First-principles data

crystal  case  functional  remark  reaction energy (each species adsorbed separately) [eV]
dissociation of adsorbed H₂O₂ into 2 adsorbed OH on Ir(111) at a Cp precoverage of 1.9 nm⁻²  1.61 nm² cell  r²SCAN+rVV10//rev-vdW-DF2  not checked against measurements; the layer has a lower arrangement that the search missed  -2.74
elementary step cyclo[CCH₂CH₂CHCHCH₂CH₂CH]* → cyclo[CCH₂CH₂CHCHCH₂CHCH]* + H* on the Rh(100) surface  -  RPBE//rev-vdW-DF2  not checked against measurements  -0.45